amorphous Ga-Zn-O with Ga:Zn = 1:2, O atom (neighbours Zn at 1.95 Å (which has 4 O), Zn at 1.98 Å (3 O), Ga at 2.00 Å (4 O), Zn at 2.10 Å (4 O); 2.28 Å from the defect) at an O vacancy (charge 0; the missing O was bonded to 2 Ga and 2 Zn; nearest metals Ga at 1.5 Å, Zn at 1.5 Å, Ga at 1.9 Å, Zn at 2.9 Å and Ga at 3.5 Å) by LAK on r²SCAN geometries (remark: such values missed their lab check; a learned potential made the glass) -> electric quadrupole coupling constant C_Q of the O-17 nucleus -3.78 MHz, asymmetry parameter of the nuclear quadrupole interaction 0.20
amorphous Ga-Zn oxide (Ga:Zn = 2:1), O atom (bonded to 3 Ga; to 2 Ga and 1 Zn without the defect; 1.76 Å from the defect) at an O vacancy (charge +2; the missing O was bonded to 3 Ga; nearest metals Ga at 1.9 Å, Ga at 1.9 Å, Ga at 2.1 Å, Ga at 3.2 Å and Zn at 3.5 Å) by r²SCAN (remark: such values missed their lab check; a learned potential made the glass; includes a lasting rearrangement of the glass) -> electric quadrupole coupling constant C_Q of the O-17 nucleus 5.29 MHz, asymmetry parameter of the nuclear quadrupole interaction 0.39
amorphous In-Ga-O with In:Ga = 3:1, O atom (bonded to 2 In and 1 Ga; 3.12 Å from the defect) at an O vacancy with one H 2.6 Å away (charge -1; as H on metal; the missing O was bonded to 3 In; the metals nearest to the vacant site are In at 1.6 Å, In at 2.2 Å, In at 2.5 Å, In at 2.8 Å and Ga at 3.0 Å) by r²SCAN (remark: such values missed their lab check; a learned potential made the glass; it may ionize in a larger cell; metals trap two of the electrons, and in HSE06 such forms are almost never as stable as charge +1) -> electric quadrupole coupling constant C_Q of the O-17 nucleus 6.25 MHz, asymmetry parameter of the nuclear quadrupole interaction 0.14
a-InGaZnO4 (low density, 5.53 g/cc), O atom (bonded to 2 In and 1 Ga; 2.88 Å from the defect) at an O vacancy with one H 2.2 Å away (charge -1; as H on metal; the missing O was bonded to 2 In and 1 Ga; the metals nearest to the vacant site are In at 1.4 Å, In at 1.9 Å, Ga at 2.9 Å, Zn at 3.0 Å and Ga at 3.1 Å) by LAK on r²SCAN geometries (remark: such values missed their lab check; a learned potential made the glass; it may ionize in a larger cell; metals trap two of the electrons, and in HSE06 such forms are almost never as stable as charge +1) -> electric quadrupole coupling constant C_Q of the O-17 nucleus 3.56 MHz